First-principles data

Sn<sub>4</sub>La<sub>5</sub> [Pnma]
functional: r2SCAN meta-GGA
heat of formation: -0.93 eV atom⁻¹

CuPd<sub>9</sub>Ti<sub>2</sub> [P4/mmm]
functional: r2SCAN meta-GGA
heat of formation: -0.48 eV atom⁻¹

Al<sub>3</sub>FeZr [Pnma]
functional: r2SCAN meta-GGA
heat of formation: -0.34 eV atom⁻¹

UCe<sub>2</sub>Rb<sub>3</sub>Te<sub>6</sub> [C2/m]
functional: r2SCAN+rVV10
heat of formation: -1.53 eV atom⁻¹